DFT results

interstitial hydrogen near the interface between amorphous ZrO$_2$ and the underlying amorphous Al$_2$O$_3$, z = 3.3 Å into a-ZrO$_2$ (z = 0 at interface 1), nearest bonded atoms 1 O at q = +1 and 2 Zr at q = -1 by TASK (remark: one site in one model; one charge is only metastable; the glass itself may hold the carrier; the same calculation in HSE06 missed its lab check) -> thermodynamic transition level ε(+1/0) relative to the valence band maximum of amorphous ZrO$_2$ 5.25 eV